With r2SCAN+rVV10, we obtain for Ga$_{6}$LiGe (R$\bar{3}$m) (no spin) a ΔH$_{f}$ of -0.11 eV per atom. Calculations on Ta<sub>3</sub>NbMo<sub>2</sub>C<sub>2</sub>N<sub>4</sub> (Pm) with DFT-r2SCAN yield a ΔH$_{f}$ of -0.86 eV per atom. With rev-vdW-DF2, we obtain for (NS2)(AsF6) (C2/m) a ΔH$_{f}$ of -1.46 eV per atom. Experimentally, (NS2)(AsF6) (phase not stated) has a formation enthalpy of -1413.8 kJ/mol (298 K, fluorine reaction calorimetry). With r2SCAN+U, we obtain for NiF$_{3}$ (nickel trifluoride) (C2/c) a ΔH$_{f}$ of -1.83 eV per atom. With r2SCAN+rVV10, we obtain for K$_{2}$GeSb$_{2}$ (Ibam) a ΔH$_{f}$ of -0.39 eV per atom. With DFT-r2SCAN, we obtain for Ag$_{3}$FeMn$_{2}$ (P4/nmm) a ΔH$_{f}$ of 0.06 eV per atom. With DFT-PBEsol, we obtain for Sc2Ga5O10 (R-3m) a ΔH$_{f}$ of -2.31 eV per atom. Calculations on Zn4Ga5Al3O16 (R-3m) with DFT-r2SCAN yield a ΔH$_{f}$ of -2.33 eV per atom. Calculations on CuGeAsS (R3m) with DFT-HSE06 yield a ΔH$_{f}$ of -0.28 eV per atom. Calculations on Al$_{3}$Ga$_{4}$Sr$_{4}$Ge$_{16}$ (P$\bar{4}$3n) with DFT-r2SCAN yield a ΔH$_{f}$ of -0.30 eV per atom. Calculations on ScTe (P63/mmc) with r2SCAN+rVV10 yield a ΔH$_{f}$ of -1.35 eV per atom. With DFT-PBEsol, we obtain for Ni$_{3}$N (nickel nitride) (R$\bar{3}$c) a ΔH$_{f}$ of -0.04 eV per atom. In the lab, Ni3N (P6322) shows a formation enthalpy of 0.81 kJ/mol (298 K).